Computed values

| formula | case | functional | remark | result |
|---|---|---|---|---|
| second transition structure along the aqueous reaction pathway for water-induced Si–N scission in SiCN modeled as a Si(NH2)3-NHCH3 cluster | 3 further explicit waters, in pure water, associative path; at this point: Si-N breaks | B3LYP-D4/C-PCM | - | Si-N distance (bond to the leaving group) 2.979 Å; magnitude of the imaginary frequency 56 cm-1 |
| the first transition state in the aqueous cleavage of the Si-N bond of Si(NH2)2F-NHSiH3 (a cluster model of silicon nitride) by HF2⁻ with NH4⁺ | 3 further explicit waters, etchant at 1 mol/L, its parts already together, associative path; at this point: Si-F forms | B3LYP-D4/C-PCM | - | Si-N distance (bond to the leaving group) 1.689 Å; magnitude of the imaginary frequency 61 cm-1; Si-F distance (forming bond) 2.816 Å; angle between the forming bond and the bond to the leaving group 84 degrees |
| fourth transition state in the aqueous cleavage of the Si-N bond of Si(NH2)2(OH)-NHSiH3 (a cluster model of silicon nitride) by HF with H3O⁺ | 3 further explicit waters, etchant at 1 mol/L, its parts already together, associative path; at this point: 3 H transfers | B3LYP-D4/C-PCM | - | Si-N distance (bond to the leaving group) 1.818 Å; magnitude of the imaginary frequency 445 cm-1 |
| the second intermediate in the aqueous cleavage of the Si-N bond of Si(NHSiH3)2F-NHSiH3 (a cluster model of silicon nitride) by H2O2 (keeping its O-O bond) | 3 further explicit waters, etchant at 1 mol/L, associative path; at this point: adduct | B3LYP-D4/C-PCM | - | Si-N distance (bond to the leaving group) 1.724 Å; Si-O distance (new bond) 1.794 Å; angle between the new bond and the bond to the leaving group 88 degrees |
| third intermediate in the aqueous cleavage of the Si-N bond of Si(NH2)(OH)2-NH2 (a cluster model of silicon nitride) by F⁻ | 3 further explicit waters, etchant at 1 mol/L, associative path; at this point: adduct | B3LYP-D4/C-PCM | - | Si-N distance (bond to the leaving group) 2.066 Å; Si-F distance (new bond) 1.738 Å; angle between the new bond and the bond to the leaving group 172 degrees |
| fifth intermediate in the aqueous cleavage of the Si-N bond of Si(NH2)F2-NHSiH3 (a cluster model of silicon nitride) by water | 3 further explicit waters, in pure water, associative path; at this point: adduct | B3LYP-D4/C-PCM | - | Si-N distance (bond to the leaving group) 1.962 Å |
| the second transition state in the aqueous cleavage of the Si-N bond of SiF3-N(SiH3)2 (a cluster model of silicon nitride) by H2PO4⁻ | 3 further explicit waters, etchant at 1 mol/L, associative path; at this point: H transfer | B3LYP-D4/C-PCM | - | Si-N distance (bond to the leaving group) 1.722 Å; magnitude of the imaginary frequency 482 cm-1 |
| transition state of the gas-phase reaction NH3 + Si(OH)3(Si(OH)3) → SiH(OH)3 + Si(OH)3(NH2) | singlet path, step 1 of 2; second reactant: a molecular model of an oxygen vacancy, which is an Si-Si bond; surface modeled: silica | ωB97X-D3(BJ) | another of the model's groups binds in the highest saddle, which may lie too low | Si-N distance (bond that the reaction forms) 1.87 Å; Si-N Mayer bond order (bond that the reaction forms) 0.77 |
| gas-phase proton-transfer reaction SiHCl3 + HN(CH3)2 → SiCl3N(CH3)2 + H2 | - | ωB97X-D3(BJ) | - | Si-N distance (new bond in the first product) 1.68 Å; Si-N Mayer bond order (new bond in the first product) 1.27; Hirshfeld charge on the Si in the first product 0.38 e; H-H distance (new bond in the second product) 0.76 Å; H-H Mayer bond order (new bond in the second product) 1.00 |
| second transition state in the aqueous cleavage of the Si-N bond of Si(OSi(OH)3)(OH)2-NHSiH3 (a cluster model of nitride with silica on it) by HF with H3O⁺ | 3 further explicit waters, etchant at 1 mol/L, its parts already together, associative path; at this point: Si-N breaks | B3LYP-D4/C-PCM | - | Si-N distance (bond to the leaving group) 2.476 Å; magnitude of the imaginary frequency 156 cm-1 |
| gas-phase TS for protolytic formation of SiH3OCHO from SiH3N(CH3)2 and HCOOH with release of HN(CH3)2 | singlet pathway | ωB97X-D3(BJ) | - | Si-N distance (breaking bond) 1.82 Å; Si-N Mayer bond order (breaking bond) 0.84; H-O distance (breaking bond) 1.25 Å; H-O Mayer bond order (breaking bond) 0.54; Si-O distance (forming bond) 2.51 Å; Si-O Mayer bond order (forming bond) 0.17 |
| first transition state in the aqueous cleavage of the Si-N bond of Si(NH2)3-N(SiH3)2 (a cluster model of silicon nitride) by OH⁻ with N(CH3)4⁺ | 3 further explicit waters, etchant at 1 mol/L, its parts already together, associative path; at this point: Si-O forms | B3LYP-D4/C-PCM | - | Si-N distance (bond to the leaving group) 1.790 Å; magnitude of the imaginary frequency 138 cm-1; Si-O distance (forming bond) 2.527 Å; angle between the forming bond and the bond to the leaving group 177 degrees |
| third transition state in the aqueous cleavage of the Si-N bond of SiF3-NHSiH3 (a cluster model of silicon nitride) by water (helped by acetic acid) | 3 further explicit waters, etchant at 1 mol/L, associative path; at this point: 2 H transfers | B3LYP-D4/C-PCM | - | Si-N distance (bond to the leaving group) 1.797 Å; magnitude of the imaginary frequency 1016 cm-1 |
| third transition state in the aqueous cleavage of the Si-N bond of SiH-NH at a corner of the cage Si4(NH)6, whose other corners bear H (a cluster model of silicon nitride) by F⁻ | 3 further explicit waters, etchant at 1 mol/L, associative path; at this point: Si-N breaks | B3LYP-D4/C-PCM | - | Si-N distance (bond to the leaving group) 2.504 Å; magnitude of the imaginary frequency 106 cm-1 |
| seventh transition state in the aqueous cleavage of the Si-N bond of Si(NH2)3-NHSi(OH)3 (a cluster model of silicon nitride) by water (helped by H3PO4) | 3 further explicit waters, etchant at 1 mol/L, associative path; at this point: H transfer | B3LYP-D4/C-PCM | - | Si-N distance (bond to the leaving group) 1.724 Å; magnitude of the imaginary frequency 672 cm-1 |
| first transition state of Si-N bond breaking in the wet etching of SiCN by aqueous OH⁻ (cluster model Si(CH3)(NH2)2-NHSiH3) | 3 further explicit waters, etchant at 1 mol/L, associative path; at this point: Si-O forms | B3LYP-D4/C-PCM | - | Si-N distance (bond to the leaving group) 1.747 Å; magnitude of the imaginary frequency 143 cm-1; Si-O distance (forming bond) 2.395 Å; angle between the forming bond and the bond to the leaving group 81 degrees |